{"compound": "AlFe₄GeO₈", "space_group": "P2₁3", "method": "r²SCAN", "magnetization M [μ_B/atom]": 0.50}
{"compound": "Mn₄ScC₃", "space_group": "P4/mmm", "system": "double counting: fixed, bands: pbesol, kelvin: 600", "method": "PBEsol+DMFT at 600 K with a fixed double counting, paramagnetic", "DMFT spectral gap in the paramagnetic state [eV]": 0.0, "correlation-induced mass enhancement calculated with DMFT": 2.30, "Sommerfeld parameter γ per f.u. in dynamical mean-field theory (DMFT) [mJ/(mol K²)]": 59.6, "maximum persistent local magnetic moment along one axis in the paramagnetic state (DMFT) [μB]": 1.00, "largest equal-time local moment ⟨m_z²⟩^(1/2) from dynamical mean-field theory (DMFT) [μB]": 2.14}
{"compound": "SnInV₄Ta₂", "space_group": "P4/mmm", "system": "(112) facet", "method": "r²SCAN", "work function φ [eV]": 4.63}
{"compound": "CaTiP2O6", "space_group": "P-1", "method": "r²SCAN+U", "largest local moment [μB]": 0.66, "volume magnetization μ0M [T]": 0.00, "magnetic energy difference ΔE = E_other − EFM (lowest-energy other order) [meV per magnetic atom]": -3}
{"compound": "Al₅Mn₂", "space_group": "P4/mbm", "system": "(100) facet", "method": "r²SCAN", "surface energy per unit area [J/m^2]": 1.45}
{"compound": "PdRu₃Fe₄", "space_group": "P-6m2", "system": "(10-10) facet", "method": "r²SCAN", "surface energy per unit area [J/m^2]": 2.12}
{"compound": "Y2ZnRuO6", "space_group": "Pbcm", "method": "r²SCAN", "ΔEf [eV/atom]": -2.60}
{"compound": "Mo₃Ni₂O₈", "space_group": "P6₃mc", "method": "r²SCAN+U+rVV10", "compression modulus [GPa]": 199}